HSE06 ΔSCF on r2SCAN geometries gives Sn on Ga's site next to Zn on Ga's site in wurtzite GaN (P63mc) (charge 0, atom: Zn with 4 N at 2.00 to 2.04 Å, part of the defect) (remark: such values missed their lab check, which had only other elements) a Zn 2p core-level binding energy shift relative to substitutional Zn on the Ga site in charge state -1 of 0.48 eV.
HSE06 ΔSCF on r2SCAN geometries predicts that a Zn atom (with a share of the trapped electrons; neighbours O at 1.94 and 1.99 Å; H at 1.88 Å; nearest metal Zn at 2.76 Å; 1.88 Å from the defect) at an O vacancy holding one H (charge -1; as H on metal; the missing O was bonded to 1 In and 2 Zn; nearest metals Zn at 1.8 Å, In at 2.4 Å, Zn at 2.4 Å, In at 3.4 Å and Zn at 3.7 Å) in amorphous In-Zn oxide (In:Zn = 1:1) (remark: not checked against measurements; a learned potential made the glass; it may ionize in a larger cell; metals trap two of the electrons, and in HSE06 such forms are almost never as stable as charge +1; without the cell's charged background, about 0.2 eV higher per unit of positive charge) has a ΔBE(Zn 2p) relative to the Zn mean in the defect-free film of -0.39 eV.
LAK ΔSCF on r2SCAN geometries predicts that a Zn atom (with a share of the trapped electrons; neighbours O at 2.01, 2.05, 2.06 and 2.29 Å; nearest metal Zn at 2.63 Å; 1.67 Å from the defect) at an O vacancy with one H 2.5 Å away (charge -1; as H on metal; the missing O was bonded to 1 In and 3 Zn; the metals nearest to the vacant site are Zn at 1.5 Å, Zn at 1.7 Å, In at 2.1 Å, Zn at 2.1 Å and Zn at 3.1 Å) in amorphous indium-zinc oxide (1:3 In:Zn) (remark: not checked against measurements; a learned potential made the glass; it may ionize in a larger cell; metals trap two of the electrons, and in HSE06 such forms are almost never as stable as charge +1; without the cell's charged background, about 0.2 eV higher per unit of positive charge) has a ΔBE(Zn 2p) relative to the Zn mean in the defect-free film of 0.00 eV.
PBEsol ΔSCF on r2SCAN geometries predicts that a Cl–H defect pair (Cl(Se)–Hᵢ) in sphalerite zinc monoselenide (charge 0, atom: Zn with 1 H at 1.69 Å, 3 Se at 2.44 to 2.63 Å and 1 Cl at 2.94 Å, 1.7 Å from the defect) (remark: such values missed their lab check, which had only other elements) has a binding-energy shift of the Zn 2p photoemission peak from its position in the defect-free material of -0.09 eV.
LAK ΔSCF on r2SCAN geometries predicts that a Zn atom (with a share of the trapped electrons; neighbours O at 2.02, 2.12 and 2.18 Å; nearest metal Ga at 2.40 Å; 1.76 Å from the defect) at an O vacancy holding one H (charge -1; as H on metal; the missing O was bonded to 2 Ga and 1 Zn; nearest metals Zn at 1.8 Å, Ga at 1.9 Å, Ga at 2.1 Å, Zn at 2.7 Å and Ga at 3.4 Å) in amorphous gallium-zinc oxide (1:2 Ga:Zn) (remark: not checked against measurements; a learned potential made the glass; metals trap two of the electrons, and in HSE06 such forms are almost never as stable as charge +1; without the cell's charged background, about 0.2 eV higher per unit of positive charge) has a ΔBE(Zn 2p) relative to the Zn mean in the defect-free film of 0.31 eV.
PBEsol ΔSCF on r2SCAN geometries predicts that S on Zn's site in zinc-blende ZnS (F-43m) (charge +2, atom: Zn with 3 S at 2.25 to 2.26 Å, 2.9 Å from the defect) (remark: such values missed their lab check, which had only other elements) has a binding-energy shift of the Zn 2p photoemission peak from its position in the defect-free material of 1.25 eV.
HSE06 ΔSCF on r2SCAN geometries predicts that a Zn–Li defect pair (Zn(Ga)–Liᵢ) in β-gallium sesquioxide (charge 0, on the Ga site with 6 O at 1.94 to 2.07 Å, atom: Zn with 6 O at 1.91 to 2.29 Å and 1 Li at 2.25 Å, part of the defect) (remark: such values missed their lab check, which had only other elements) has a Zn 2p core-level binding energy shift relative to substitutional Zn on the Ga site in charge state -1 of 0.83 eV.
LAK ΔSCF on r2SCAN geometries gives a Zn atom (with a share of the trapped electrons; neighbours O at 1.96, 2.04 and 2.07 Å; nearest metal Zn at 2.36 Å; 3.18 Å from the defect) at interstitial H (charge -1; as a hydroxyl; nearest metals Zn at 2.3 Å, In at 2.5 Å, Ga at 2.8 Å, In at 3.0 Å and Zn at 3.2 Å) in amorphous In-Ga-Zn-O (In:Ga:Zn = 5:1:6) (remark: not checked against measurements; a learned potential made the glass; it may ionize in a larger cell; metals trap two of the electrons, and in HSE06 such forms are almost never as stable as charge +1; includes a lasting rearrangement of the glass; without the cell's charged background, about 0.2 eV higher per unit of positive charge) a ΔBE(Zn 2p) relative to the Zn mean in the defect-free film of -0.19 eV.
HSE06 ΔSCF on r2SCAN geometries predicts that a Zn atom (with a share of the trapped electrons; neighbours O at 1.99, 2.03 and 2.07 Å; nearest metal Ga at 2.49 Å; 1.48 Å from the defect) at an O vacancy with one H 3.6 Å away (charge -1; as H on metal; the missing O was bonded to 3 In and 1 Ga; the metals nearest to the vacant site are Zn at 1.5 Å, Ga at 1.6 Å, In at 2.5 Å, Zn at 2.8 Å and Zn at 3.5 Å) in amorphous In-Ga-Zn-O (In:Ga:Zn = 3:1:2) (remark: not checked against measurements; a learned potential made the glass; it may ionize in a larger cell; metals trap two of the electrons, and in HSE06 such forms are almost never as stable as charge +1; without the cell's charged background, about 0.2 eV higher per unit of positive charge) has a ΔBE(Zn 2p) relative to the Zn mean in the defect-free film of -0.09 eV.
r2SCAN ΔSCF predicts that a metal with a share of the trapped electrons at an O vacancy holding one H (charge -1; with two electrons trapped on metals) in amorphous InGaZnO₄ quenched at 3 K/ps (remark: not checked against measurements; a learned potential made the glass; without the cell's charged background, about 0.2 eV higher per unit of positive charge; most sites may ionize in a larger cell; most sites are probably less stable than at charge +1) has a Zn 2p XPS binding-energy shift from the element's average in the defect-free film (mean over 9 Zn-occupied sites) of -0.10 eV, a lowest Zn 2p binding energy shift among 9 Zn sites with respect to the Zn average in the defect-free film of -0.42 eV and a Zn 2p BE shift vs. the defect-free film's Zn mean (highest of 9 sites occupied by Zn) of 0.09 eV.
LAK ΔSCF on r2SCAN geometries predicts that a Zn atom (neighbours O at 1.89, 2.06 and 2.08 Å; H at 1.74 Å; nearest metal Zn at 2.94 Å; 1.74 Å from the defect) at an O vacancy holding two H (charge +2; as one H on metal and a hydroxyl; the missing O was bonded to 1 In and 2 Zn; nearest metals Zn at 1.7 Å, In at 2.1 Å, Zn at 2.5 Å, In at 3.4 Å and In at 3.5 Å) in amorphous indium-zinc oxide (2:1 In:Zn) (remark: not checked against measurements; a learned potential made the glass; without the cell's charged background, about 0.2 eV higher per unit of positive charge) has a ΔBE(Zn 2p) relative to the Zn mean in the defect-free film of 0.84 eV.
LAK ΔSCF on r2SCAN geometries predicts that a Zn atom (neighbours O at 1.94, 1.94 and 1.98 Å; H at 1.81 Å; nearest metal Zn at 2.73 Å; 1.81 Å from the defect) at an O vacancy holding one H (charge +1; as H on metal; the missing O was bonded to 4 Zn; nearest metals Zn at 1.9 Å, Zn at 1.9 Å, Zn at 2.0 Å, Zn at 2.5 Å and Zn at 3.5 Å) in amorphous In-Zn oxide (In:Zn = 1:2) (remark: not checked against measurements; a learned potential made the glass; without the cell's charged background, about 0.2 eV higher per unit of positive charge) has a ΔBE(Zn 2p) relative to the Zn mean in the defect-free film of 0.46 eV.
HSE06 ΔSCF on r2SCAN geometries predicts that a Zn atom (neighbours O at 1.87, 1.92, 2.11 and 2.17 Å; nearest metal Zn at 3.07 Å; 2.75 Å from the defect) at interstitial H (charge +1; as a hydroxyl; nearest metals Zn at 2.3 Å, Zn at 2.4 Å, Zn at 2.8 Å, Zn at 2.8 Å and Zn at 2.8 Å) in amorphous indium-zinc oxide (1:5 In:Zn) (remark: not checked against measurements; a learned potential made the glass; without the cell's charged background, about 0.2 eV higher per unit of positive charge) has a ΔBE(Zn 2p) relative to the Zn mean in the defect-free film of 0.52 eV.
PBEsol ΔSCF on r2SCAN geometries gives a S–Zn defect pair (S(N)–Zn(Al)) in wurtzite aluminium nitride (charge 0, atom: Zn with 3 N at 1.97 to 1.98 Å and 1 S at 2.25 Å, part of the defect) (remark: such values missed their lab check, which had only other elements) a Zn 2p core-level binding energy shift relative to substitutional Zn on the Al site in charge state -1 of 0.86 eV.
PBEsol ΔSCF on HSE06 geometries gives a Zn atom (bonded to 3 O at 1.90 to 2.07 Å and 1 N at 2.00 Å; bonded to the added N; 1.1 Å into the amorphous InGaZnO4 from the interface) at an O vacancy with added N (charge -1; at the interface) in a stack of a-SiO₂-coated a-InGaZnO₄ (remark: atoms' shifts narrowly missed their lab check; one small model of the interface; includes a wider rearrangement of the stack) a Zn 2p core-level shift relative to the same atom in the defect-free structure of -0.31 eV, an initial-state contribution to the Zn 2p core-level shift relative to the same atom without the defect of -0.04 eV and a final-state contribution to the Zn 2p core-level shift relative to the same atom without the defect of -0.27 eV.
HSE06 ΔSCF on r2SCAN geometries predicts that the nearest metal to an H on metal at an O vacancy holding two H (charge 0) in amorphous In-Ga-Zn-O (In:Ga:Zn = 1:1:4) (remark: not checked against measurements; a learned potential made the glass; some sites include a lasting rearrangement of the glass) has a Zn 2p BE shift vs. the defect-free film's Zn mean (highest of 7 sites occupied by Zn) of 0.48 eV and an intersite spread in the chemical shift of the Zn 2p photoelectron binding energy (1σ, restricted to the 7 sites where that atom is Zn) of 0.25 eV.
PBEsol ΔSCF on HSE06 geometries predicts that a Zn atom (bonded to 4 O at 1.95 to 2.12 Å; 2.0 Å from the defect's centre; 1.5 Å into the amorphous InGaZn4O7 from the interface) at an O vacancy (charge 0; 0.6 Å into the amorphous InGaZn4O7 from the interface) in a stack of amorphous HfO2 on amorphous InGaZn4O7 (remark: atoms' shifts narrowly missed their lab check; one small model of the interface) has a core-level shift (CLS) of Zn 2p from its mean binding energy inside the pristine (defect-free) amorphous InGaZn₄O₇ of -0.43 eV, an initial-state component of the Zn 2p binding-energy shift, referenced to the average peak position inside the pristine a-InGaZn₄O₇ of -0.04 eV and a Zn 2p CLS, screening part (ref. mean line inside defect-free a-InGaZn₄O₇) of -0.39 eV.
LAK ΔSCF on r2SCAN geometries gives a Zn atom (neighbours O at 1.96, 2.01 and 2.03 Å; H at 1.68 Å; nearest metal In at 3.09 Å; 1.68 Å from the defect) at an O vacancy holding one H (charge -1; as H on metal; the missing O was bonded to 2 In and 2 Zn; nearest metals Zn at 1.9 Å, In at 2.2 Å, In at 2.3 Å, Zn at 2.3 Å and Zn at 3.0 Å) in amorphous In-Ga-Zn-O (In:Ga:Zn = 3:1:1) (remark: not checked against measurements; a learned potential made the glass; it may ionize in a larger cell; metals trap two of the electrons, and in HSE06 such forms are almost never as stable as charge +1; without the cell's charged background, about 0.2 eV higher per unit of positive charge) a ΔBE(Zn 2p) relative to the Zn mean in the defect-free film of -0.06 eV.
r2SCAN ΔSCF gives a Na–Zn defect pair (Na(Cu)–Zn(Cu)) in cuprite (red copper oxide) (charge +1, atom: Zn with 2 O at 1.83 to 1.86 Å, part of the defect) (remark: such values missed their lab check, which had only other elements; less sure, as charge may have moved towards the hole) a Zn 2p core-level binding energy shift relative to substitutional Zn on the Cu site in charge state +1 of -0.23 eV and a final-state contribution to the Zn 2p core-level shift relative to Zn on the Cu site in charge state +1 of 0.05 eV.
HSE06 ΔSCF on r2SCAN geometries gives a Zn atom (neighbours O at 1.96, 1.99 and 1.99 Å; H at 1.65 Å; nearest metal Zn at 2.81 Å; 1.65 Å from the defect) at an O vacancy holding two H (charge +2; as one H on metal and a hydroxyl; the missing O was bonded to 1 Ga and 3 Zn; nearest metals Zn at 1.9 Å, Zn at 2.0 Å, Zn at 2.3 Å, Ga at 3.1 Å and Zn at 3.4 Å) in amorphous In-Ga-Zn oxide (In:Ga:Zn = 2:1:3) (remark: not checked against measurements; a learned potential made the glass; without the cell's charged background, about 0.2 eV higher per unit of positive charge) a ΔBE(Zn 2p) relative to the Zn mean in the defect-free film of -0.10 eV.
r2SCAN ΔSCF predicts that a Zn atom (with a share of the trapped electrons; neighbours O at 1.94, 2.00 and 2.03 Å; nearest metal Zn at 2.45 Å; 1.77 Å from the defect) at an O vacancy (charge 0; the missing O was bonded to 4 Zn; nearest metals Zn at 1.6 Å, Zn at 1.8 Å, Zn at 1.8 Å, Zn at 2.9 Å and Zn at 3.1 Å) in amorphous In-Ga-Zn-O (In:Ga:Zn = 1:3:6) (remark: not checked against measurements; a learned potential made the glass) has a ΔBE(Zn 2p) relative to the Zn mean in the defect-free film of -0.22 eV.
HSE06 ΔSCF on r2SCAN geometries gives a Zn atom (neighbours O at 2.01, 2.02, 2.03, 2.08 and 2.44 Å; nearest metal Zn at 2.79 Å) in amorphous In-Ga-Zn oxide (In:Ga:Zn = 10:1:1) (defect-free, quenched sample 6) (remark: not checked against measurements; a learned potential made the glass) a ΔBE(Zn 2p) relative to the Zn mean in the defect-free film of 0.06 eV.
LAK ΔSCF on r2SCAN geometries predicts that a Zn atom (with a share of the trapped electrons; neighbours O at 2.01, 2.03 and 2.04 Å; nearest metal Zn at 2.66 Å; 1.55 Å from the defect) at an O vacancy (charge 0; the missing O was bonded to 2 In and 2 Zn; nearest metals Zn at 1.6 Å, Zn at 1.7 Å, In at 2.0 Å, In at 2.3 Å and Ga at 3.3 Å) in amorphous In-Ga-Zn oxide (In:Ga:Zn = 5:1:3) (remark: not checked against measurements; a learned potential made the glass; the structure isn't a minimum in HSE06) has a ΔBE(Zn 2p) relative to the Zn mean in the defect-free film of 0.47 eV.
r2SCAN ΔSCF gives a Zn atom (neighbours O at 1.88, 1.90, 1.94 and 2.20 Å; nearest metal Ga at 2.83 Å; 3.06 Å from the defect) at interstitial H (charge +1; as a hydroxyl; nearest metals Ga at 2.4 Å, Ga at 2.8 Å, Ga at 2.8 Å, Zn at 2.8 Å and Ga at 2.9 Å) in amorphous In-Ga-Zn-O (In:Ga:Zn = 1:2:1) (remark: not checked against measurements; a learned potential made the glass; includes a lasting rearrangement of the glass; without the cell's charged background, about 0.2 eV higher per unit of positive charge) a ΔBE(Zn 2p) relative to the Zn mean in the defect-free film of -0.37 eV.